Simulation summary

* hydroxylated α-Al2O3(0001) (15.3 bridging OH/nm²), Cu atom (in C8H17Cu2N2; bonded to N and Cu, and to O of the surface; one of 2 alike) of the adsorbed product of the step O-H* + [Cu(iPr-amd)]2 → O-Cu2(iPr-amd)* + HiPr-amd (iPr-amd = N,N'-diisopropylacetamidinato), coverage 0.73 per nm²: r2SCAN ΔSCF on r2SCAN+rVV10 geometries (remark: not checked against measurements; the product may have lower forms; less sure for a transition metal in a compound) core-level Cu 2p3/2 binding-energy shift (relative to Cu bonded to 2 N in gaseous [Cu(iPr-amd)]2) -0.86 eV, initial-state part of the Cu 2p3/2 shift (relative to Cu bonded to 2 N in gaseous [Cu(iPr-amd)]2) -0.29 eV, final-state (screening) part of the Cu 2p3/2 shift (relative to Cu bonded to 2 N in gaseous [Cu(iPr-amd)]2) -0.57 eV
* clean Cu2O(111) surface, surface Cu atom (bonded to H and O, and to C of the adsorbate; 0.6 Å below the adsorbate-free surface's top heavy atom) beside reacted AlEt3 (split into C4H10Al (on Cu and O) and C2H5O (with O from the slab, with no bond to the surface)), coverage 0.81 per nm²: PBEsol ΔSCF on r2SCAN+rVV10 geometries (remark: its lab check passed, but had no case like this; another termination may be more stable; the surface is metastable, as it has a lower form; other products may be lower; less sure for a transition metal in a compound) core-level Cu 2p3/2 binding-energy shift (relative to the substrate's own line) 0.57 eV
* α-cristobalite SiO2(101) with 4.9 single silanols per nm², Cu atom (in CHCuO2; bonded to 2 O and C, and to 2 O of the surface) of the adsorbed product of the step O-Cu(hfac)* + HCOOH → O-Cu(O2CH)* + Hhfac (earlier: Cu(hfac)2 binds at O-H and loses hfac as Hhfac), coverage 0.61 per nm²: PBEsol ΔSCF on r2SCAN+rVV10 geometries (remark: not checked against measurements; the product may have lower forms; less sure, as electrons probably drifted into a level that the hole pulls down; about the mean of a spin-split line; less sure for a transition metal in a compound) core-level Cu 2p3/2 binding-energy shift (relative to Cu bonded to 2 O and 2 C in gaseous Cu(hfac)(vtms)) 0.04 eV